- tantalum impurity at the (101̄2)[12̄10] symmetric tilt boundary in hexagonal close-packed ruthenium, solute coverage of one atom per 0.69 nm²: r2SCAN meta-GGA (remark: this method missed its lab check) segregation energy at the most stable site, relative to a substitutional site in bulk Ru (negative = favorable segregation) -0.51 eV